First-principles data

Pt2GeSi [Pmn21], (100) surface, 7.2 Å film
functional: GGA-PBE
work function: 4.76 eV

rhombohedral Cu3InO2 (0001) surface [#166], 13.1 Å film
functional: GGA-PBE
ionization energy: 4.34 eV